DFT results

Crystal; Symmetry; Case; Theory; Remark; Specific surface energy [J/m²]
Nb4CoAs(101); #124; 5.9 Å film; DFT-HSE06; doubtful: it includes the strain energy of another functional's geometry; 2.3
LaAuS2(001); #51; 11.5 Å film; r2SCAN+rVV10+SOC; doubtful: it includes the strain energy of another functional's geometry; 0.5
Ca2Zn3; P4/mbm; (100) surface, 7.0 Å film; DFT-r2SCAN; -; 0.6
CuTeSe(001); #198; 6.3 Å film; DFT (LDA); doubtful: it includes the strain energy of another functional's geometry; 0.4
Ta8Mo(100); #139; 14.7 Å film; SG4; doubtful: it includes the strain energy of another functional's geometry; 2.8
BaAg2Sn2; I4/mmm; (100) surface, 9.6 Å film; DFT-HSE06; doubtful: it includes the strain energy of another functional's geometry; 0.7
CrSbSe(001); #198; 6.3 Å film; DFT-PBEsol; -; 0.6
YbNi4P2(001); #136; 8.8 Å film; DFT-PBEsol; -; 2.1
ordered CoGe0.2Si0.8(101); #83; 9.7 Å film; r2SCAN+rVV10; -; 1.7
Ca2LaTaO6(010); #12; 5.9 Å film; DFT-r2SCAN; -; 1.0
Sr3Cu2Ge3(001); #63; 7.9 Å film; HSE12s; doubtful: it includes the strain energy of another functional's geometry; 1.1
YNbSn(100); #129; 10.4 Å film; r2SCAN+rVV10; -; 1.7
FeCo4Ni4(001); #139; 6.9 Å film; DFT-r2SCAN; -; 2.6
CaAu2GaAl(100); #119; 6.2 Å film; r2SCAN+SOC; doubtful: it includes the strain energy of another functional's geometry; 1.0
LiPdH(110); #123; 15.6 Å film; DFT-PBEsol; -; 1.1
CaRuGa2(100); #62; 7.3 Å film; DFT-PBEsol; -; 1.4